First-principles data

PBE0-D3(BJ)//ωB97X-D3(BJ) predicts that the gas-phase dissociative ionization e⁻ + WCl(NH2) → W(NH2)⁺ + Cl + 2 e⁻ (remark: not checked against measurements; a ground state's spin is unsure) has a 0 K thermochemical limit for the reaction of 11.44 eV. ωB97M-V//ωB97X-D3(BJ) gives the gas-phase reaction e + BF₂I → BFI + F⁺ + 2e (remark: not checked against measurements) a 0 K thermochemical limit for the reaction of 24.60 eV. B2GP-PLYP-D3(BJ)//ωB97X-D3(BJ) gives the gas-phase dissociative ionization e⁻ + SiF2(OiPr) → SiF(OiPr)⁺ + F + 2 e⁻ (remark: not checked against measurements) a 0 K thermochemical limit for the reaction of 13.61 eV. ωB97M-V//ωB97X-D3(BJ) predicts that the gas-phase reaction e + GaO(OH) → Ga(OH) + O⁺ + 2e (remark: not checked against measurements) has a 0 K thermochemical limit for the reaction of 16.82 eV. ωB97M-V//ωB97X-D3(BJ) predicts that the gas-phase ion-pair formation e⁻ + AlMe(OH) → AlMe⁺ + OH⁻ + e⁻ (remark: not checked against measurements) has a 0 K thermochemical limit for the reaction of 9.86 eV. r2SCAN-D4//ωB97X-D3(BJ) gives the gas-phase dissociative ionization e⁻ + WCp(CO)(NO) → W(CO)(NO) + Cp⁺ + 2 e⁻ (remark: not checked against measurements; the double hybrid and the other functionals disagree; a ground state's spin is unsure) a 0 K thermochemical limit for the reaction of 13.05 eV. r2SCAN-D4//ωB97X-D3(BJ) predicts that the BCl⁻ + H₂O channel of dissociative attachment to BCl(OH₂) in the gas phase (remark: not checked against measurements) has a 0 K thermochemical limit for the reaction of -0.08 eV. PBE0-D3(BJ)//ωB97X-D3(BJ) predicts that the gas-phase ion-pair formation e⁻ + SiMe3(nBu) → SiMe3⁻ + nBu⁺ (rearranged) + e⁻ (remark: not checked against measurements) has a 0 K thermochemical limit for the reaction of 9.95 eV. PBE0-D3(BJ)//ωB97X-D3(BJ) predicts that gas-phase negative ion formation via e⁻ + SiH₂Br → SiH₂ + Br⁻ (remark: not checked against measurements) has a 0 K thermochemical limit for the reaction of -0.03 eV. CCSD(T)//ωB97X-D3(BJ) predicts that the gas-phase dissociative ionization e⁻ + WMe → W + CH3⁺ + 2 e⁻ (remark: not checked against measurements; a ground state's spin is unsure) has a 0 K thermochemical limit for the reaction of 12.40 eV. PBE0-D3(BJ)//ωB97X-D3(BJ) predicts that gas-phase negative ion formation via e⁻ + MoF₃Cl₂ → MoF₂Cl₂ + F⁻ (remark: not checked against measurements) has a 0 K thermochemical limit for the reaction of 0.37 eV. PBE0-D3(BJ)//ωB97X-D3(BJ) gives the gas-phase dissociative ionization e⁻ + Co(CO)2(NO)(CNMe) → Co(CO)2(CNMe)⁺ + NO + 2 e⁻ (CNMe: methyl isocyanide) (remark: not checked against measurements) a 0 K thermochemical limit for the reaction of 8.01 eV.